Computed values

rearranged form of amorphous InGaZnO4 with OH, recoil ejection of Ga from the surface, kick along the outward normal to the Ga atom, which has 4 Ga-O bonds to the surface and lies 1.74 Å below the highest atom, 1.16 nm² cell at 0 K, one trajectory after a recoil of 16.41 eV by r²SCAN molecular dynamics (remark: a learned potential made the glass) => Ga kinetic energy perpendicular to the surface at 8.04 fs 15.46 eV, Ga kinetic energy perpendicular to the surface at 16.53 fs 13.26 eV, Ga kinetic energy perpendicular to the surface at 24.02 fs 10.86 eV, Ga kinetic energy perpendicular to the surface at 34.52 fs 8.30 eV, Ga kinetic energy perpendicular to the surface at 45.02 fs 6.46 eV, Ga kinetic energy perpendicular to the surface at 57.02 fs 5.61 eV